First-principles data

DFT (r2SCAN) gives Ga5P4As (I-4, #82) an isotropic shear modulus μ (Hill approximation) of 55.81 GPa, a Hill-averaged Young's modulus of 137.2 GPa, an elastic stiffness c11 of 148.3 GPa, an elastic stiffness c12 of 47.10 GPa and an elastic stiffness c13 of 58.28 GPa.
MS2 predicts that AlB3N3P (Imm2, #44) has a hole effective mass (harmonic mean over directions) of 0.573 mₑ.
PBE+D3(BJ) gives BPTe4 (I222, #23) a cell volume per atom of 28 A^3/atom.
DFT-PBE predicts that TiGeSi (Fdd2) (at 3 GPa) has a D(E) averaged from about 0.2 eV below to about 0.2 eV above EF of 0.367 states/eV per atom.